r2SCAN+rVV10 run on amorphous HfO₂ with 6.7 OH/nm², reaction Hf(NMe2)4 → HfC8H24N4(H)* (in which the surface's O-H bond parts, with what it took from the surface in brackets; Hf(NMe2)4 = tetrakis(dimethylamido)hafnium) at a full inhibitor layer of 1,2,4-triazole (bound by triazole + OH* → C2H2N3* + H2O; 4.2 per nm²), 1.19 nm² cell (remark: not checked against measurements; one patch of a glass that a learned potential made) finished: transition-state energy (relative to the separated reactants) = -0.83 eV, activation barrier (from the adsorbed state) = 0.50 eV, shift of the transition-state energy by the inhibitor (inhibited less uninhibited surface, each at its best site) = 1.62 eV, reaction energy (from the separated reactants to the adsorbed products) = -2.08 eV
optB88-vdW//rev-vdW-DF2 run on surface reaction CH₃C(O)O(ads) + O(ads) → CH₂C(O)O(ads) + OH(ads) on Ru(0001) (remark: the same calculation in rev-vdW-DF2 missed its lab check; the barrier may be too low, as DFT didn't follow the whole path) finished: activation barrier from the separately adsorbed reactants = 1.89 eV
ωB97M-V//ωB97X-D3(BJ) run on gaseous WSCl3⁻, anion of: trichlorosulfidotungsten finished: ground-state spin multiplicity = 3
r2SCAN+rVV10 run on Ca/Si co-substituted wurtzite GaN with cation-site fractions of 8.33% Ca and 8.33% Si, (0001) film at -2% biaxial strain, one quasi-random Ga40Ca4Si4N48 cell finished: mean Born effective charge of N (perpendicular to c) = -2.63 e, mean Born effective charge of N (along c) = -2.78 e
PBEsol ΔSCF on r2SCAN+rVV10 geometries run on fluorine-terminated (101) surface of α-cristobalite SiO₂ with 4.9 F atoms/nm², Zr atom (bonded to 4 Cl, and to F of the surface) of intact adsorbed ZrCl4, coverage 0.61 per nm² (remark: not checked against measurements; less sure for a transition metal in a compound) finished: core-level Zr 3d5/2 binding-energy shift (relative to Zr bonded to 4 Cl in gaseous ZrCl4) = -0.63 eV
r2SCAN+SOC + Boltzmann transport with a constant mean free path run on cubic PtLi₂Sb [#216], r2SCAN structure (remark: the same calculation in r2SCAN missed its lab check) finished: ordinary weak-field Hall coefficient at 295 K (negative if electron-like) = 2.80 ×10⁻¹⁰ m³/C
ωB97X-D3(BJ) run on gaseous Ir(EtCp)⁻, quartet, anion of: (ethylcyclopentadienyl)iridium finished: Hirshfeld charge on the Ir atom = -0.43 e, Hirshfeld charge on the ethylcyclopentadienyl ligand = -0.57 e, Hirshfeld spin population on the Ir atom = 2.53, Hirshfeld spin population on the ethylcyclopentadienyl ligand = 0.47
scalar-relativistic r2SCAN run on an isolated pair of neutral Kr and Tl atoms, lowest electronic state found, spin-unrestricted finished: expectation value of S² (0.35 Å apart) = 3.76, expectation value of S² (0.4 Å apart) = 8.77, expectation value of S² (0.45 Å apart) = 3.76, expectation value of S² (0.5 Å apart) = 3.76, expectation value of S² (0.6 Å apart) = 3.76, expectation value of S² (0.7 Å apart) = 3.76
HSE06 ΔSCF on r2SCAN+rVV10 geometries run on bare (101̄0) face of AlN, C atom (in C3H9Si; bonded to 3 H and Si, and to Al of the surface) of the adsorbed product of the step SiMe3(NMe2) → SiMe3* + NMe2*, coverage 1.08 per nm² (remark: not checked against measurements; the product may have lower forms) finished: core-level C 1s binding-energy shift (relative to C bonded to 3 H and Si in gaseous SiMe3(NMe2)) = -0.02 eV
PBE0-D3(BJ)/SMD//B3LYP-D4 run on oxidation of the Si–Si bond in the silicon cluster model Si(OH)₃-SiH₃ by HO₂⁻ in aqueous solution, 4 further explicit waters, etchant at 1 mol/L, multistep oxidation (remark: this method missed its lab check; the change with temperature is unreliable) finished: log10 of the Eyring rate per bond in s⁻¹ (80 °C, 1 mol/L of etchant) = 5.8
DFT (PBEsol) run on w-Al₀.₆₇Sc₀.₃₃N:Ga with Ga at 8.33% of cation sites, (0001) film at -3% biaxial strain, one quasi-random Al28Sc16Ga4N48 cell, uniform polarization reversal through the layered hexagonal structure (remark: the same calculation in r2SCAN+rVV10 missed its lab check; real films switch at far lower fields) finished: intrinsic coercive field from the path's steepest slope (forward) = 33.3 MV/cm, intrinsic coercive field from the path's steepest slope (backward) = 33.5 MV/cm
HSE06 hybrid DFT run on water interstitial (H2O or 2 OH) in amorphous In-Ga-Zn oxide of atomic ratio In:Ga:Zn = 5:1:3, at a site beside a void where it rests at charge 0 as two hydroxyls, with O bonded to Zn at 2.03 Å, In at 2.22 Å, In at 2.31 Å, and O bonded to In at 2.13 Å, In at 2.16 Å, In at 2.43 Å (remark: a learned potential made the glass; not checked against measurements, and a related check on crystals missed; one site in one model) finished: energy as two hydroxyls less that as the whole molecule = -1.50 eV
r2SCAN+rVV10//rev-vdW-DF2 run on Rh(CH₂CHCH)(CO)₂* → Rh(CO)₂* + CH₂CHCH* over the Si-terminated (011) facet of RhSi (MnP-type structure, b < a < c) (remark: the same calculation in rev-vdW-DF2 missed its lab check) finished: activation barrier from the adsorbed reactant = 0.02 eV
CCSD(T)//ωB97X-D3(BJ) run on gaseous POF3, name: phosphoryl fluoride (remark: not checked against measurements) finished: vertical ionization energy = 13.49 eV, adiabatic ionization energy = 12.51 eV, adiabatic electron affinity = -0.01 eV, anion vertical detachment energy = 3.15 eV
PBE0-D3(BJ)/SMD//B3LYP-D4 run on ethylenediamine-promoted Si–Ge bond hydrolysis of the SiGe cluster model Si(GeH₃)(OH)₂-GeH₃ in water, 3 further explicit waters, etchant at 1 mol/L, associative path (remark: this method missed its lab check; in ωB97M-V/SMD it lies below a neighboring minimum, so is no barrier from that side) finished: Gibbs energy of the second transition state relative to the separated reactants (Si-Ge breaks and H transfer, 25 °C) = 26.1 kJ/mol
CCSD(T)//PBE0-D3(BJ) run on the gas-phase reaction CoCp(chd) + H2 → CoH(chd) + CpH, chd: 1,3-cyclohexadiene (remark: not checked against measurements; the saddle lies below the separated products; a large T1 diagnostic; the products need a change of spin; oxidative addition wasn't searched) finished: activation enthalpy at 298 K (one step, from separated reactants) = 206.4 kJ/mol
PBEsol on r2SCAN geometries run on Rh [Fm-3m], Ru migration by the vacancy mechanism, on Rh's site, paired with a vacancy of Rh (remark: the same calculation in r2SCAN missed its lab check on differences between solutes) finished: activation energy of diffusion with equilibrium vacancies = 4.55 eV, activation energy of diffusion at a fixed vacancy concentration = 2.38 eV
DFT-LDA run on antipolar orthorhombic (Pbca) HfO2 with Ti on 6.25% of the cation sites, clamped to the polar phase's (111) plane at +1% biaxial strain, in its own lowest orientation, one quasi-random Hf30Ti2O64 cell (remark: not checked against measurements) finished: shortest edge of the pseudocubic cell = 4.960 Å, middle edge of the pseudocubic cell = 5.005 Å, longest edge of the pseudocubic cell = 5.187 Å
rev-vdW-DF2 run on free-standing InSe monolayer with As at the In site (remark: its spin or shape changed in this method; a lower bound, as the guest's own compounds aren't counted; not checked against measurements) finished: formation energy when neutral (In-rich, with As from solid As) = 1.82 eV, formation energy when neutral (Se-rich, with As from solid As) = 0.93 eV
PBEsol on HSE06 geometries run on monoclinic ZrO₂ [#14], O self-interstitial (Oᵢ), charge +1, spin 1/2, about C1 symmetry, nucleus: Zr with 8 O at 2.10 to 2.30 Å, 2.19 Å from the atom with the most spin (remark: this charge is never the stable one; the isotropic part lacks core polarization) finished: axial ⁹¹Zr hyperfine coupling b (A∥ = a + 2b) = -0.20 MHz
r2SCAN ΔSCF run on TaN(001)/m-HfO₂(001)/TaN(001) stack, Ta atom (bonded to 5 N at 2.06 to 2.55 Å and 1 Hf at 3.30 Å; in the electrode's outer plane) in a stack (remark: atoms' shifts narrowly missed their lab check; one small model of the interface; the stack has a lower, rebuilt form) finished: difference of the Ta 4f binding energy from that of gaseous TaF5 (the solid's counted from the Fermi level, and the gas's from the vacuum level) = -11.81 eV, core-level Ta 4f binding-energy shift (relative to the mean line inside the electrode) = 0.14 eV
RPBE run on hexagonal TaN [#187], WC-type structure, in shear on (10-10) along [0001], other stresses relaxed (remark: not checked against measurements) finished: engineering shear strain at the peak stress = 15 %
r2SCAN with semicore states run on amorphous Ga-Zn oxide (Ga:Zn = 1:5), Ga atom (bonded to 4 O at 1.79 to 1.94 Å) (the lower in coupling of 2 such), defect-free, quenched sample 2 (remark: such values missed their lab check; a learned potential made the glass) finished: quadrupole coupling C_Q of ⁷¹Ga = -25.1 MHz
r2SCAN+rVV10//rev-vdW-DF2 run on reaction Al(CH3CH(CH2)CH3)2(CH3)* → Al(CH3CH(CH2)CH3)(CH3)* + CH3CH(CH2)CH3* on Al-terminated Al3Ta(110) (remark: the same calculation in rev-vdW-DF2 missed its lab check; a bond is so stretched that an adsorbate may be little more than its pieces; the saddle has no imaginary mode on a rigid slab; the path may not begin at the reactant's pose) finished: activation barrier from the adsorbed reactant = 0.32 eV
ωB97M-V//ωB97X-D3(BJ) run on gas-phase ligand-exchange reaction AlF₃ + Zn(C₂H₅)₂ → Al(C₂H₅)F₂ + Zn(C₂H₅)F (remark: not checked against measurements; the saddle lies below the separated products; part of the path wasn't followed, so the barrier may be higher) finished: transition-state enthalpy at 298 K (relative to the separated reactants, singlet path) = -92.8 kJ/mol
r2SCAN + T-matrix and Boltzmann transport run on ZnInGaO4 [R3m], Al on In's site, ordered model, neutral, 1e20 defects/cm³, averaged over directions (remark: this method missed its lab check; the real, disordered material conducts heat much less well) finished: lattice thermal conductivity at 300 K (free paths limited by boundaries to 20 nm) = 5.36 W/(m K), lattice thermal conductivity at 300 K (free paths limited by boundaries to 100 nm) = 9.50 W/(m K), lattice thermal conductivity at 300 K (free paths limited by boundaries to 1000 nm) = 16.1 W/(m K)
RPBE//rev-vdW-DF2 run on bond scission in CNH₂* to give NH₂* and a carbon adatom on the Si-terminated PtSi(011) facet (axes ordered b < a < c) (remark: not checked against measurements; the surface itself rearranges) finished: reaction energy (each species adsorbed separately) = 0.21 eV
DFT (PBEsol) run on polar orthorhombic (Pca21) HfO2 with W on 6.25% of the cation sites and compensating vacancies on 3.12% of the cation sites, stress-free, one quasi-random Hf29W2O64 cell, uniform polarization reversal through the tetragonal structure (remark: not checked against measurements; the tetragonal structure is distorted) finished: switching barrier = 61.6 meV per formula unit, energy of the reversed state relative to the start, with the dopants left in place = 2.4 meV per formula unit, spontaneous polarization (half the charge switched along c) = 54.5 μC/cm²
r2SCAN meta-GGA run on alpha-Ge, H-B pair (Hᵢ–B_Ge), at the measured lattice, charge 0, C3v symmetry, local vibrational mode: the 3rd highest of 4 (remark: less sure, as it changed much in a smaller cell) finished: harmonic wavenumber = 509 cm-1, harmonic wavenumber (D in place of the defect's H) = 502 cm-1, harmonic wavenumber (¹⁰B in place of ¹¹B at the defect's B) = 532 cm-1
r2SCAN on r2SCAN+rVV10 geometries run on hydroxylated α-Al2O3(0001), with 15.3 bridging OH per nm², surface O atom (bonded to H and 2 Al, and to Ti of the adsorbate; donating 2 H bonds to O; level with the adsorbate-free surface's top heavy atom; one of 3 alike) beside intact adsorbed TiCl4, coverage 0.73 per nm² finished: Bader charge of O (ground state) = -1.46 e, Bader charge of O (with the core hole, counting its charge) = -0.97 e, range of the initial-state O 1s shifts over the like atoms (highest less lowest) = 0.34 eV
detailed balance with unit sticking on rev-vdW-DF2 run on AlH(CH₃)₂ adsorbed on the Al-terminated Al₃Ti(110) surface (remark: this method missed its lab check on binding energies; some starts fell apart, so it may be short-lived) finished: log10 of the desorption rate constant in s⁻¹ (200 °C) = 2.8, log10 of the desorption rate constant in s⁻¹ (300 °C) = 5.4, log10 of the desorption rate constant in s⁻¹ (400 °C) = 7.2
DFT (PBEsol) run on 4H-SiC [P63mc], Ga on Si's site, 4H polytype, hexagonal (h) Si site, charge -1 (remark: from a small supercell, whose images affect the defect strongly) finished: distance from Ga to C (the 3 nearest C) = 1.98 Å, stretching force constant between Ga and C (the 3 nearest C) = 8.6 eV/Å², distance from Ga to C (the 4th nearest C) = 2.00 Å, stretching force constant between Ga and C (the 4th nearest C) = 7.8 eV/Å²